Calculated properties

Crystal & Symmetry & System & Method & Result \\
\hline
MgZn2Se3 & Cc & - & r²SCAN & atomic volume 24 Å³/atom \\
orthorhombic Ti$_4$V$_3$Mn$_5$ & Amm2, orthorhombic & - & r²SCAN & atomic volume 14 Å³/atom \\
orthorhombic YCoAl$_2$ & Cmcm, orthorhombic & - & r²SCAN & calculated density 4.75 g/cm3; E$_{compound}$ − E$_{competing}$ phases 16 meV/atom; E$_{coh}$ per atom 4.50 eV/atom; DOS at E$_F$ 0.73 per eV per atom \\
hexagonal LiAgGa & P$\bar{6}$m2, hexagonal & - & r²SCAN & formation energy from the elements -0.2 eV/atom \\
orthorhombic TlLaF$_4$ & Pnma, orthorhombic & temperature: 900, bands: hse06, carriers: electrons, doping: 19 & AMSET without the carriers' screening of phonons (r2SCAN's bands fitted to HSE06's, with spin-orbit coupling) & n-type carrier mobility at 900 K computed with AMSET 2 cm2/V·s; AMSET electron mobility along the second-best axis at 900 K 1 cm2/V·s; relative contribution of polar optical phonons to electron scattering in the pure crystal at 900 K 97 %; electron POP scattering rate at 900 K (undoped crystal) 1307.6 per ps; AMSET-calculated mobility at 900 K for an electron concentration of 10¹⁹ cm⁻³ 2 cm2/V·s; electron conductivity σ$_n$ at 900 K (10¹⁹ electrons/cm³, AMSET) 3 S/cm \\
BaY2S4 & Pnma & - & r²SCAN & shear modulus G 35 GPa; Young modulus 88 GPa \\
hexagonal YGa$_2$ & P6/mmm, hexagonal & - & r²SCAN & bulk modulus B$_0$ 82 GPa \\
monoclinic Li$_2$SrBr$_4$ & C2/m, monoclinic & - & Boltzmann equation in r2SCAN+rVV10 & mean phonon Γ/ω at 300 K (r2SCAN BTE) 4.91 % \\
tetragonal PrPdGa$_3$ & I$\bar{4}$m2, tetragonal & - & r²SCAN & calculated density 7.89 g/cm3; E$_{compound}$ − E$_{competing}$ phases 37 meV/atom; DOS at E$_F$ 0.35 per eV per atom \\
monoclinic Er$_2$Sc$_3$S$_6$ & C2/m, monoclinic & - & r²SCAN & formation energy from the elements -2.3 eV/atom \\
inverse perovskite Sc$_3$InN & - & (100) slab & r²SCAN & surface energy 1.5 J m-2 \\
half-Heusler MgPdSb & F$\bar{4}$3m, cubic & - & r²SCAN & rms electron velocity at the Fermi level 8.91 10⁵ m/s; intraband plasma frequency for a-axis polarisation 6.33 eV; plasma frequency along the b axis 6.33 eV; Drude plasma frequency for E ∥ c 6.33 eV \\